Calculated properties

1. ordered W0.2Mo0.8S2 (Cm), +3% (100) biaxial strain, out-of-plane dimension fixed: GFN1-xTB (tight binding) (remark: doubtful) electron effective mass 0.76 m₀
2. PbZrO2Br2 (P4mm): DFT (LDA) electron effective mass 1.15 m₀
3. Ga5Al3Se6S2 (P3m1), (0001) in-plane biaxial strain of +2%: DFT (LDA) electron effective mass 0.13 m₀
4. 4H-GeC: DFT-r2SCAN (remark: doubtful) electron effective mass 0.32 m₀